DFT results

PET-OMAD-S (machine-learned potential) gives orthorhombic Al<sub>4</sub>Ga<sub>2</sub>InP<sub>7</sub> (space group Imm2) a shear modulus (Hill average) of 40.49 GPa, a Young's modulus (Hill average) of 103.7 GPa, a Poisson's ratio (Hill average) of 0.280, a Vickers hardness (empirical estimate) of 6.113 GPa, a longitudinal speed of sound in a polycrystal of 6.369 km/s and a transverse speed of sound in a polycrystal of 3.520 km/s. SevenNet-l3i5 (machine-learned potential) predicts that gamma′-Co<sub>3</sub>Ta has a shear modulus (Hill average) of 74.49 GPa, a Young's modulus (Hill average) of 202.8 GPa, an elastic constant C11 of 320.4 GPa, an elastic constant C12 of 205.2 GPa, an elastic constant C44 of 88.48 GPa and a Poisson's ratio (Hill average) of 0.361. PET-OMAD-S (machine-learned potential) predicts that rhombohedral V<sub>6</sub>C<sub>3</sub>P (space group R3) has a shear modulus (Hill average) of 91.32 GPa, a Young's modulus (Hill average) of 242.3 GPa, an elastic constant C11 of 363.9 GPa, an elastic constant C12 of 208.8 GPa, an elastic constant C13 of 161.3 GPa and an elastic constant C33 of 321.2 GPa. PBEsol gives trigonal NiPdRb<sub>2</sub>H<sub>6</sub> (space group P-3m1) (at the lattice parameters of K<sub>2</sub>PdNiH<sub>6</sub>) a shear modulus (Hill average) of 16.58 GPa, a Young's modulus (Hill average) of 43.63 GPa, an elastic constant C11 of 51.83 GPa, an elastic constant C12 of 26.86 GPa, an elastic constant C13 of 11.80 GPa and an elastic constant C33 of 185.4 GPa. MACE-MPA-0 (machine-learned potential) gives hexagonal Os<sub>3</sub>YB<sub>2</sub> (space group P6/mmm) a shear modulus (Hill average) of 85.27 GPa, a Young's modulus (Hill average) of 227.5 GPa, an elastic constant C11 of 316.6 GPa, an elastic constant C12 of 207.0 GPa, an elastic constant C13 of 154.9 GPa and an elastic constant C33 of 387.0 GPa. MACE-MPA-0 (machine-learned potential) gives orthorhombic Ni<sub>5</sub>RuWTa (space group Amm2) a shear modulus (Hill average) of 84.51 GPa, a Young's modulus (Hill average) of 225.0 GPa, a Poisson's ratio (Hill average) of 0.331, a longitudinal speed of sound in a polycrystal of 5.168 km/s, a transverse speed of sound in a polycrystal of 2.597 km/s and an elastic Debye temperature of 372.8 K. SevenNet-l3i5 (machine-learned potential) predicts that hexagonal Bi<sub>2</sub>CoZr<sub>3</sub>Hf<sub>3</sub> (space group P-62m) has a shear modulus (Hill average) of 31.81 GPa, a Young's modulus (Hill average) of 87.23 GPa, an elastic constant C11 of 160.1 GPa, an elastic constant C12 of 100.2 GPa, an elastic constant C13 of 97.30 GPa and an elastic constant C33 of 121.6 GPa. MACE-MPA-0 (machine-learned potential) gives Sc5Ag4Al (space group P4/mmm) a shear modulus (Hill average) of 35.52 GPa, a Young's modulus (Hill average) of 91.17 GPa, an elastic constant C11 of 99.50 GPa, an elastic constant C12 of 54.33 GPa, an elastic constant C13 of 58.14 GPa and an elastic constant C33 of 90.74 GPa. MACE-MPA-0 (machine-learned potential) gives orthorhombic Hf<sub>3</sub>SiO (space group Cmcm) a shear modulus (Hill average) of 85.35 GPa, a Young's modulus (Hill average) of 220.8 GPa, a Poisson's ratio (Hill average) of 0.293, a longitudinal speed of sound in a polycrystal of 4.903 km/s, a transverse speed of sound in a polycrystal of 2.652 km/s and an elastic Debye temperature of 350.7 K. PET-OMat-S (machine-learned potential) gives tetragonal GaHg<sub>2</sub>AgTe<sub>4</sub> (space group I-42m) a shear modulus (Hill average) of 14.74 GPa, a Young's modulus (Hill average) of 38.83 GPa, an elastic constant C11 of 48.28 GPa, an elastic constant C12 of 29.91 GPa, an elastic constant C13 of 29.44 GPa and an elastic constant C33 of 44.78 GPa. PET-MAD-S 1.6 (machine-learned potential) predicts that tetragonal LiSrSeF (space group P4/nmm) has a shear modulus (Hill average) of 26.28 GPa, a Young's modulus (Hill average) of 66.09 GPa, an elastic constant C11 of 101.3 GPa, an elastic constant C12 of 16.79 GPa, an elastic constant C13 of 33.58 GPa and an elastic constant C33 of 51.10 GPa. SevenNet-l3i5+D3(BJ) (machine-learned potential) predicts that tetragonal GaSr<sub>2</sub>BaO<sub>4</sub>F (space group I4/mcm) has a shear modulus (Hill average) of 54.44 GPa, a Young's modulus (Hill average) of 135.5 GPa, an elastic constant C11 of 149.0 GPa, an elastic constant C12 of 51.63 GPa, an elastic constant C13 of 54.23 GPa and an elastic constant C33 of 181.4 GPa.